Calculated properties

| compound | case | theory | remark | average length of the bonds to tin [Å] | effective coordination number (ECoN) of Sn | average length of the bonds to titanium [Å] | effective coordination number (ECoN) of Ti |
|---|---|---|---|---|---|---|---|
| Sn-alloyed anatase TiO2 with 7 Sn on the Ti sublattice per 8 formula units | one SQS supercell relaxed to zero stress, P-42m symmetry | r²SCAN+rVV10 | not checked against measurements | 2.055 | 6 | 1.978 | 6 |